Simulation summary

1. SrIr₂Si₂ (P4/nmm, no. 129), (100) surface plane, 6.2 Å film: MACE-MPA-0 (machine-learned potential) E_surf 1.32 J m⁻²
2. GaO (Immm, no. 71), (010) surface plane, 9.9 Å film: OFR2 (remark: doubtful: it includes the strain energy of another functional's geometry) E_surf 0.61 J m⁻²
3. HfZrCoSi₂ (I4̄m2, no. 119), (100) surface plane, 3.8 Å film: PET-OMat-S (machine-learned potential) E_surf 1.54 J m⁻²
4. ordered Hf₀.₅Ti₀.₅Ni (P2₁/m, no. 11), (100) surface plane, 9.5 Å film: PBEsol E_surf 1.90 J m⁻²
5. ZrBr₂ (R3̄, no. 148), (101̄1) surface plane, 14.5 Å film: PBEsol E_surf -0.05 J m⁻²
6. Co₂ZnAl₃ (P4/mmm, no. 123), (101) surface plane, 8.2 Å film: r2SCAN (remark: doubtful: it includes the strain energy of another functional's geometry) E_surf 2.04 J m⁻²
7. Zr₂TaFe (P4mm, no. 99), (110) surface plane, 10.9 Å film: LDA (remark: doubtful: it includes the strain energy of another functional's geometry) E_surf 2.20 J m⁻²
8. Y₅CS₅ (C2/m, no. 12), (100) surface plane, 11.5 Å film: HSE06 (remark: doubtful: it includes the strain energy of another functional's geometry) E_surf 1.33 J m⁻²